Calculated properties

Q: What does HSE06 hybrid DFT give for the Zr-Mg pair (Zr_Al–Mg_Al) in sapphire (aluminum(III) oxide) (charge +1, spin 1/2, about C1 symmetry, nucleus: Al with 6 O at 1.85 to 1.95 Å, 3.28 Å from the atom with the most spin)?
A: The site spin magnetisation (Voronoi-cell integration) is -0.001 electrons, the integrated s spin density inside the atomic PAW sphere is -0.001 electrons and the net p-electron spin within the atom's projector augmented-wave sphere is -0.001 electrons.

Q: What does harmonic transition-state theory on RPBE//rev-vdW-DF2 give for the reaction CH3CH(CH3)OH* → CH3CH(CH3)O* + H* on Ir(111) precovered with 2.5 Me-amd per nm² (1.61 nm² cell, Me-amd: N,N'-dimethylacetamidinate) (remark: any barrier to entering the layer is left out; may be too fast, as any rise to the separated fragments isn't counted)?
A: The log10 of the reactive sticking probability at 300 °C, assuming no blocking by the layer is -16.1.

Task: estimate the PBE0-D3(BJ)/SMD//B3LYP-D4 result for the breaking of the Si-O bond in Si(OH)F2-OH with H2F3⁻ as the aqueous etching species (extra explicit waters: 3, etchant: 1 M, mechanism: associative) (remark: this method missed its lab check).
Answer: relative Gibbs energy of the post-reaction complex (25 °C, separated reactants as zero) -41.9 kJ/mol

Q: What does harmonic transition-state theory on r2SCAN+rVV10//rev-vdW-DF2 give for the reaction Al(CH3)2Cl* → Al(CH3)Cl* + CH3* on Al/Ir-terminated IrAl(110) precovered with 15.6 Ir per nm² (1.02 nm² cell) (remark: the same calculation in rev-vdW-DF2 missed its lab check on clean surfaces' barriers; may be too fast, as any rise to the separated fragments isn't counted; further bonds break past the saddle)?
A: The log10 of the reactive sticking coefficient at 300 °C is 0.0.